Computed values

When the (001) surface of Cd2Ge2AsP3 (space group C2) (ending in half a plane of As over Cd, from the bulk band edges) is calculated with r²SCAN, the electron affinity χ is 3.76 eV.
When the (210) surface plane of B1 Ca2 F1 N2 (space group No. 62) (N-terminated, with F beneath, from the bulk band edges) is calculated with r²SCAN, the electron affinity χ is 1.05 eV.
We ran r2SCAN+rVV10 on the (001) surface of NaInI4 (space group P21/c) (ending in I over I and Na, from the bulk band edges) and found that its electron affinity χ is 3.79 eV.
We ran HSE06 on the (10-2) surface plane of C$_4$H$_6$Mn$_2$O$_6$ (space group No. 14) (H-terminated, with O beneath, from the bulk band edges) and found that its electron affinity χ is 1.19 eV.
We ran HSE06 on the (100) surface plane of Cl6 Hg3 S2 Zr1 (space group No. 14) (SCl-terminated, with 3 Hg beneath, from the bulk band edges) and found that its electron affinity χ is 3.83 eV.
We ran r²SCAN on the (001) surface plane of magnesium titanium nitride MgTiN$_2$ (space group No. 141) (N-terminated, with MgTi beneath, from the bulk band edges) and found that its electron affinity χ is 4.31 eV.
When the (001) surface plane of strontium magnesium germanide SrMgGe (space group No. 62) (Sr-terminated, with Ge beneath, from the bulk band edges) is calculated with r²SCAN, the electron affinity χ is 1.80 eV.
We ran HSE06 on the (11-1) surface plane of thallium selenide Tl$_2$Se$_3$ (space group No. 15) (Tl-terminated, with Tl and Se beneath, from the bulk band edges) and found that its electron affinity χ is 3.40 eV.
We ran r²SCAN on the (10-10) surface plane of barium yttrium titanium oxide Ba$_6$Y$_2$Ti$_4$O$_{17}$ (space group No. 194) (terminated by Ba$_2$O$_4$ (out of Ba$_4$Ti$_4$O$_6$), with 2 O, Ba$_2$Ti$_4$O$_2$ (out of Ba$_4$Ti$_4$O$_6$) and 8 O beneath, from the bulk band edges) and found that its electron affinity χ is 2.54 eV.
When the (001) surface plane of Ba1 Ca1 S4 Si1 (space group No. 11) (Ba-terminated, with S beneath, from the bulk band edges) is calculated with HSE06, the electron affinity χ is 0.38 eV.
We ran HSE06 on the (103) surface of Ag3InAl2Se6 (space group I-4) (ending in 3 Se over In2Al, from the bulk band edges) and found that its electron affinity χ is 4.48 eV.
When the (10-12) surface plane of barium chromium tungsten oxide Ba$_3$Cr$_2$WO$_9$ (space group No. 194) (terminated by Ba (out of BaO$_2$), with half a plane of Ba, 2 O (out of BaO$_2$), Cr, 2 O, O, Ba, Cr$_2$W$_2$O$_8$, Ba, O, 2 O, Cr and BaO$_2$ beneath, from the bulk band edges) is calculated with r2SCAN+U, the electron affinity χ is 1.24 eV.